DFT results

crystal & symmetry & functional & remark & enthalpy of formation [eV/atom] \\
\hline
V$_3$Co$_2$ & C2/c, no. 15 & PBEsol & - & -0.06 \\
RuBi$_2$ & Pnnm, no. 58 & HSE06 & - & -0.04 \\
PN2Br5 & P1 & rev-vdW-DF2 & - & -0.39 \\
ordered MgS$_{0.8}$Te$_{0.2}$ & I$\bar{4}$, no. 82 & WC & doubtful: it includes the strain energy of another functional's geometry & -1.29 \\